Simulation summary

According to r²SCAN-L, tetragonal NbNi (P4/mmm) has a mean density of states in a window of roughly ±0.2 eV centred on EF of 0.968 states/eV per atom and an average electron speed at the Fermi level of 4.184 10⁵ m/s.
According to WC, Rh5GaAs (P4/mmm) has a mean density of states in a window of roughly ±0.2 eV centred on EF of 0.845 states/eV per atom.
According to rev-vdW-DF2, trigonal HfZrTaS₆ (P3m1) (at 2 GPa) has a mean density of states in a window of roughly ±0.2 eV centred on EF of 0.299 states/eV per atom.
At the LDA (VWN) level, tetragonal LaZr₂Pd₂ (I4/mmm) shows a mean density of states in a window of roughly ±0.2 eV centred on EF of 0.826 states/eV per atom.